Simulation summary

Tl<sub>2</sub>Sn<sub>2</sub>S<sub>3</sub> (C2/c, #15), substitutional germanium impurity at the tin site (Ge<sub>Sn</sub>), 1 out of 8
functional: DFT (LDA)
remark: doubtful: it includes the strain energy of another functional's geometry
substitution energy E<sub>sub</sub>: 0.34 eV